1. SiO2(101) (α-cristobalite, single SiOH: 4.9 nm⁻²), C atom (in C6H17HfN2O; bonded to 3 H and N; 3.9 Å above the adsorbate-free surface's top heavy atom) of the adsorbed product of the step O-Hf(NEtMe)3* + H2O → O-Hf(NEtMe)2(OH)* + HNEtMe (earlier: Hf(NEtMe)4 binds at O-H and loses NEtMe as HNEtMe), surface coverage 0.61 nm⁻²: HSE06 ΔSCF on r2SCAN+rVV10 geometries (remark: not checked against measurements; the product may have lower forms) core-level C 1s binding-energy shift relative to C bonded to 3 H and N in gaseous Hf(NEtMe)4, a mean over 4 such atoms -0.17 eV
2. (001) facet of monoclinic-phase HfO2, fluorinated to 7.6 bridging F per nm², C atom (in C2H5O; bonded to 3 H and C) of reacted Si(OEt)4 (split into C6H15O3Si (on Hf and O) and C2H5O (on Hf)), surface coverage 0.95 nm⁻²: PBEsol ΔSCF on r2SCAN+rVV10 geometries (remark: not checked against measurements; one of several forms of this termination; the surface is metastable, as it has a lower form; other products may be lower) C 1s XPS binding-energy shift relative to C bonded to 3 H and C in gaseous TEOS -0.28 eV